r2SCAN+rVV10 run on MgO (100) on a Ni (111) substrate (remark: this method missed its lab check) finished: out-of-plane high-frequency dielectric constant of the film = 3.02
r2SCAN+rVV10 run on La₂Hf₂O₇ (110) on an Ir (110) substrate (remark: this method missed its lab check) finished: out-of-plane high-frequency dielectric constant of the film = 4.33
r2SCAN+rVV10 run on P3121 GeO2(10-10) on monolayer MoS2 (remark: this method missed its lab check) finished: out-of-plane high-frequency dielectric constant of the film = 2.99
r2SCAN+rVV10 run on ferroelectric orthorhombic HfO₂ (210) on a WN (0001) substrate (remark: this method missed its lab check) finished: out-of-plane high-frequency dielectric constant of the film = 4.69
r2SCAN+rVV10 run on HfO₂ (011) (Pbca) on an Au (111) substrate (remark: this method missed its lab check) finished: out-of-plane high-frequency dielectric constant of the film = 4.80
r2SCAN+rVV10 run on tetragonal ZrO₂ (001) on a MoN (101̄0) substrate (remark: this method missed its lab check) finished: out-of-plane high-frequency dielectric constant of the film = 4.74